With r²SCAN + T-matrix and Boltzmann transport, we obtain for the point defect As_Mg in rock-salt MgO (N_defect = 1e20 cm^-3, charge state +1, free-carrier scattering omitted) (remark: this method missed its lab check on dopants that give free carriers; the defect's scattering is probably a little low) an average phonon-defect scattering rate at 2 THz due to force-constant changes only of 0.042 ns⁻¹, an average phonon-defect scattering rate at 3 THz due to force-constant changes only of 0.29 ns⁻¹, an average phonon-defect scattering rate at 4 THz due to force-constant changes only of 1.7 ns⁻¹, an average phonon-defect scattering rate at 6 THz due to force-constant changes only of 150 ns⁻¹, an average phonon-defect scattering rate at 8 THz due to force-constant changes only of 64 ns⁻¹ and an average phonon-defect scattering rate at 12 THz due to force-constant changes only of 130 ns⁻¹.
With PBEsol on r²SCAN geometries, we obtain for molybdenum in place of an titanium atom in amorphous Ti35Al15N50 (averaged over the different sites) (remark: not checked against measurements; a learned potential made the glass; the electronic state varies in some hops; sites were chosen for an easy hop of the host's atom) a jump barrier into an adjacent titanium vacancy of 0.87 eV.
Calculations on the aqueous cleavage of the B-N bond of B(OH)2-NHBH2 (a cluster model of boron nitride) by water (3 further explicit waters, in pure water, associative path) with ωB97M-V/C-PCM//B3LYP-D4 (remark: this method missed its lab check; the change with temperature is unreliable; a lower path may exist) yield a log10 of the Eyring rate constant per bond (s⁻¹) in pure water at 80 °C of -6.7 and a log10 of the Eyring rate constant per bond (s⁻¹) in pure water at 160 °C of -4.6.
With r²SCAN+rVV10, we obtain for Hf0.5Zr0.5O2 in the tetragonal P42/nmc phase with 12.5% aluminum and 6.25% tungsten substitution on the cation sublattice (0 GPa, Hf13Zr13Al4W2O64 quasirandom supercell, single configuration) (remark: the tetragonal cell is distorted, and is tetragonal only on average) a cell volume normalized per cation site of 32.97 Å³.
Calculations on the aqueous cleavage of the Si-O bond of Si(OH)2(O⁻)-OSiH3 (a cluster model of SiO2 in an alkali) by water (3 additional explicit water molecules, pure water, associative mechanism) with LC-ωPBE-D3(BJ)/SMD//B3LYP-D4 (remark: this method missed its lab check) yield a ΔG‡ at 25 °C (maximum rise in G from the reactants or any prior minimum) of 57.2 kJ mol⁻¹ and a log10 of the Eyring rate constant per bond (s⁻¹) in pure water at 25 °C of 2.8.
With optB88-vdW//r²SCAN+rVV10, we obtain for the reaction MoOCl4 → MoOCl3* + Cl* on amorphous Al2O3 with 7.2×10¹⁴ OH/cm² (cell footprint 1.11 nm²) (remark: r2SCAN+rVV10 missed its lab check on barriers; one patch of a glass that a learned potential made; the saddle may be that of another motion; the slab has a lower form) an apparent activation energy relative to the separated reactants of -0.35 eV.
Calculations on WAl5 in P6_322 (stoichiometric composition) with PBEsol + transition-state theory with r²SCAN vibrations (remark: the same calculation in r2SCAN missed its lab check on diffusion in compounds; a lower path may exist) yield an activation energy for net-transport (non-tracer) diffusion of W in the basal plane at 300 °C of 4.61 eV, a log10 of the mass-transport (not tracer) diffusion coefficient of W in cm²/s at 100 °C in the basal plane of -61.9, a log10 of the mass-transport (not tracer) diffusion coefficient of W in cm²/s at 300 °C in the basal plane of -40.1 and a log10 of the mass-transport (not tracer) diffusion coefficient of W in cm²/s at 400 °C in the basal plane of -34.1.
Calculations on the point defect C_Ga in zinc-blende GaAs (N_defect = 1e20 cm^-3, charge state +1, free-carrier scattering omitted) with HSE06 (partly with r²SCAN force constants) + T-matrix and Boltzmann transport (remark: the same calculation in r2SCAN missed its lab check on dopants that give free carriers; the defect's scattering is probably a little low) yield a decrease in the lattice contribution to the thermal conductivity at 300 K of 31 % and an excess thermal resistivity at 300 K of 9.8 m K/kW.
With r²SCAN+rVV10//rev-vdW-DF2, we obtain for solid C3H6Cl6Si3 (SMILES Cl[Si]1(Cl)C[Si](Cl)(Cl)C[Si](Cl)(Cl)C1) (P-1 molecular crystal with 2 formula units in the primitive unit cell) (remark: the same calculation in rev-vdW-DF2 missed its lab check on differences between like compounds) a static sublimation energy without vibrational contributions of 102.3 kJ mol⁻¹ and a molar enthalpy of sublimation at T = 298 K of 97.9 kJ mol⁻¹.
With binary-encounter-Bethe (BEB) theory on Hartree-Fock orbitals with an ωB97M-V threshold, we obtain for gaseous SI (name: sulfur monoiodide) (remark: not checked against measurements) a total ionization cross section at an incident electron energy of 70 eV of 8.52 Å², a total ionization cross section at an incident electron energy of 100 eV of 7.84 Å², a total ionization cross section at an incident electron energy of 200 eV of 5.73 Å², a total ionization cross section at an incident electron energy of 500 eV of 3.15 Å² and a total ionization cross section at an incident electron energy of 1000 eV of 1.86 Å².
Calculations on an In atom (bonded to 5 O; 3.67 Å from the defect) at interstitial H (charge -1; as a hydroxyl; nearest metals In at 2.3 Å, In at 2.7 Å, Zn at 2.8 Å, In at 2.8 Å and Zn at 3.0 Å) in amorphous In-Zn oxide (In:Zn = 1:1) with HSE06 on r²SCAN geometries (remark: such values missed their lab check, which had only other elements; a learned potential made the glass; it may ionize in a larger cell; metals trap two of the electrons, and in HSE06 such forms are almost never as stable as charge +1; includes a lasting rearrangement of the glass) yield a ¹¹⁵In quadrupolar coupling constant C_Q of -173 MHz.
Calculations on H atoms dispersed at random in the lattice interstices of Cu in Fm-3m (12.0 defects per 100 lattice sites, static lattice, directionally averaged) with r²SCAN + Kubo-Greenwood on PBEsol geometries (remark: not checked against measurements) yield a residual (zero-temperature) resistivity of 14.8 μΩ cm and a ratio of residual resistivity ρ_0 to defect content of 1.2 μΩ cm per % of sites.
With r²SCAN+rVV10, we obtain for the reaction MoCl5 → MoCl4* + Cl* at a full inhibitor layer of trimethoxy(propyl)silane (bound by Si(nPr)(OMe)3 → SiC6H15O3* + ½ H2; 1.8 per nm²), less one molecule per cell, on bare platinum(111) (cell footprint 1.67 nm²) (remark: not checked against measurements) an apparent activation energy relative to the separated reactants of -3.49 eV, an activation energy from the adsorbed state of 0.20 eV, an increase in TS energy caused by the inhibitor, relative to the uninhibited surface, each at its best site of -0.39 eV and a reaction energy with the products still adsorbed, referenced to the separated reactants of -3.69 eV.
Calculations on the point defect Bi_Ga in GaInZnO4 in R3m with hybrid DFT (HSE06) yield a d_min(Bi–O), q = +2 of 2.01 Å, an off-center displacement of Bi (charge state +2) of 0.03 Å, a d_min(Bi–O), q = +1 of 2.10 Å, an off-center displacement of Bi (charge state +1) of 0.04 Å, a d_min(Bi–O), q = 0 of 2.17 Å and an off-center displacement of Bi (charge state 0) of 0.06 Å.
With r²SCAN+rVV10, we obtain for TiO2:Ta (rutile, 4 Ta_Ti and 1 V_Ti in 16 formula units) (lowest-energy configuration found, relaxed to zero stress, space group F222, parent rutile axes with a ≤ b) (remark: not checked against measurements; the rutile cell can't hold a distortion that may lower it) an a-axis lattice constant of 4.642 Å, a cell length b of 4.642 Å, a c lattice parameter of 2.969 Å, a V_cell/Z of 31.98 Å³ and a maximum deviation of the cell angles from 90° of 0.4 deg.
With r²SCAN+rVV10, we obtain for the reaction AsH3(g) → AsH2* + H* (dissociative adsorption) at the two atoms of one dimer (bare Si and bare Si) on clean Si(001)-2x1, one subsurface Ge just under the site (cell cross-section 2.36 nm² parallel to the surface) (remark: this method missed its lab check on barriers) an activation barrier relative to the adsorbed state of 0.58 eV, a TS energy vs. separated reactants of -0.45 eV and an E_a,rev of 2.10 eV.
With HSE06 at r²SCAN's lattice, we obtain for the F_O–Si_Hf complex in monoclinic HfO2 in P2_1/c (q = +1, 3-coordinate O site, point group C1) an interatomic distance d_Si–O from the defect Si, averaged over 2 adjacent O atoms of 1.724 Å and a shortest F–Hf bond length at the defect of 2.115 Å.
With LAK on r²SCAN geometries, we obtain for an O atom (bonded to 1 In, 2 Ga and 1 Zn; 3.35 Å from the defect) at an O vacancy (charge 0; the missing O was bonded to 1 In, 2 Ga and 1 Zn; nearest metals Ga at 1.6 Å, In at 1.7 Å, Ga at 2.1 Å, Zn at 2.5 Å and Zn at 3.6 Å) in amorphous mixed oxide of indium, gallium and zinc in the atomic proportions 1:2:1 (remark: such values missed their lab check; a learned potential made the glass; the sign means little, as η is near 1) a ¹⁷O NMR quadrupolar coupling parameter C_Q of -1.80 MHz.
With hybrid DFT (HSE06), we obtain for the point defect Si_N in Al7GaN8 in Cm (ordered alloy structure, 2a position with a local environment of 3 Al and 1 Ga, site–neighbour distances averaging 1.91 Å) (remark: the host's gap may be too narrow; not checked against measurements) a (2+/+) CTL above the VBM of 1.41 eV, a (2+/+) CTL below the CBM of 3.82 eV, a (+/0) CTL above the VBM of 1.95 eV, a (+/0) CTL below the CBM of 3.28 eV, a (0/-) CTL above the VBM of 2.75 eV and a (0/-) CTL below the CBM of 2.48 eV.
With DFT (r2SCAN), we obtain for an O atom (bonded to 2 In and 2 Zn at 2.01 to 2.23 Å) in a-In-Zn-O (cation ratio In:Zn = 1:2) (melt-quench model no. 2, without defects) (remark: such values missed their lab check; a learned potential made the glass) a ¹⁷O NMR quadrupolar coupling parameter C_Q of 6.34 MHz and a quadrupole asymmetry parameter η of 0.45.
With r²SCAN+rVV10, we obtain for Hf0.5Zr0.5O2 in space group Pca2₁ (No. 29) ((001) epitaxial film, biaxial strain of -3%, alloy modelled by one Hf16Zr16O64 SQS, spatially uniform switching where the spacer layers turn polar and the polar layers turn into spacers) an average anion displacement during polarization switching, measured against the cations of 0.622 Å and a path-averaged effective charge of an anion of -2.06 e.
Calculations on the association equilibrium [WO2F4]²⁻ + HF ⇄ [WOF5(OH)]²⁻ in aqueous medium with ωB97M-V/C-PCM//B3LYP-D4 with no outer waters (remark: not checked against measurements, and ωB97M-V/SMD's mean absolute error on binding constants is 8.1 log units) yield a log K_eq at 25 °C of -6.0.
Calculations on glide by [001] on the (110) slip plane of Ta in Im-3m with DFT (r2SCAN) (remark: not checked against measurements) yield an unstable SFE with out-of-plane relaxation only of 1717 mJ/m², a normalised shear displacement at the peak of the γ-line, out-of-plane relaxation only of 0.5 and an ideal shear strength (atoms relaxed only normal to the slip plane) of 16.20 GPa.
Calculations on gaseous TeO2Cl2⁻ (doublet, anion of: dichlorodioxotellurium) with ωB97X-D3(BJ) yield a ZPE correction of 0.178 eV, a min. harmonic vib. freq. of 95 cm^-1 and a max. harmonic vib. freq. of 907 cm^-1.
With rev-vdW-DF2, we obtain for the bimolecular surface reaction of RhF6 and BH2 adsorbates to RhF5 and BH2F adsorbates on the (111) face of rhodium (remark: this method puts whole depositions too far uphill) a ΔE_rxn (species adsorbed separately) of -0.56 eV.
Calculations on HfCl4 adsorbed on a full inhibitor layer of 3-hexyne (bound by hexyne → C6H9* + ½ H2; 3.3 per nm²), less one molecule per cell, on bare molybdenum(110) (cell footprint 1.54 nm²) with rev-vdW-DF2//r²SCAN+rVV10 (remark: not checked against measurements; it binds more strongly between the inhibitors) yield an E_ads of the molecule (negative = bound) of -0.45 eV.
Calculations on W replacing Ga, plus added H, near the interface of an amorphous SiO2 layer on amorphous InGaZnO4 (2.7 Å deep in a-InGaZnO4, measured from interface 1) with HISS (remark: one site in one model; one charge is only metastable; the glass itself may hold the carrier; the same calculation in HSE06 missed its lab check) yield a thermodynamic charge-state transition energy (+1/0) measured from the valence band top of amorphous InGaZnO4 of 4.09 eV.
With r²SCAN with half a core hole, we obtain for the mean spectrum of 8 random O atoms in non-crystalline Ga2O3 (defect-free quenched configuration #1, spectral broadening 1 eV, measured ZnO peak used as the energy calibration standard) (remark: such values missed their lab check; a learned potential made the glass) a rising-edge energy at 0.25 Mb in the O K-edge absorption spectrum of 533.08 eV, a centre of gravity of the oxygen K-edge X-ray absorption spectrum over 528–548 eV of 539.54 eV, a X-ray absorption peak energy E_p (O K edge, 1st of 2 peaks) of 535.3 eV and an O K-edge absorption peak energy (2nd of 2 peaks) of 538.5 eV.
With LAK on r²SCAN geometries, we obtain for an In atom (with a share of the trapped electrons; neighbours O at 2.07, 2.17 and 2.24 Å; nearest metal In at 2.91 Å; 1.82 Å from the defect) at an O vacancy (charge 0; the missing O was bonded to 2 In, 1 Ga and 1 Zn; nearest metals In at 1.8 Å, In at 1.9 Å, Ga at 2.2 Å, Zn at 2.5 Å and Ga at 3.6 Å) in amorphous mixed oxide of indium, gallium and zinc in the atomic proportions 1:3:2 (remark: such values missed their lab check, which had only other elements; a learned potential made the glass; the sign means little, as η is near 1) a ¹¹⁵In quadrupolar coupling constant C_Q of 289 MHz and a quadrupole asymmetry parameter η of 0.99.
Calculations on gaseous SnMe3(iPr-amd) (iPr-amd: N,N'-diisopropylacetamidinato) with PBE0-D3(BJ) yield a d_min(Sn-C), central atom to ligand of 2.142 Å, a largest Sn-C separation between central Sn and a ligand C of 2.171 Å, a d_min(Sn-N), central atom to ligand of 2.126 Å, a largest Sn-N separation between central Sn and a ligand N of 2.541 Å, an IAO partial charge of the central Sn atom of 1.27 e and an atoms-in-molecules (AIM) charge of the central Sn atom of 1.80 e.
With PBEsol ΔSCF on r²SCAN+rVV10 geometries, we obtain for an O atom (in C3H9AlNO; bonded to C and Al; accepting an H bond from O) of the adsorbed product of the step O-AlMe(OiPr)* + NH3 → O-Al(NH2)(OiPr)* + CH4 (earlier: AlMe2(OiPr) monomer binds at O-H and loses Me as CH4) on SiO2(101) (α-cristobalite, single SiOH: 4.9 nm⁻²) (surface coverage 0.61 nm⁻²) (remark: its lab check passed, but had no case like this; the product may have lower forms) an O 1s core-level binding energy (CLBE, from the surface's pre-adsorption vacuum level, aligned to one measured peak) of 537.03 eV and a binding energy offset of the oxygen 1s photoemission peak from the substrate's own peak of -0.91 eV.
Calculations on gaseous SnMeI3 (name: triiodo(methyl)tin) with binary-encounter-Bethe (BEB) theory on Hartree-Fock orbitals with an ωB97M-V threshold (remark: not checked against measurements) yield a peak electron-impact total ionization cross section (TICS) of 21.7 Å² and an incident electron energy at maximum ionization cross section of 56 eV.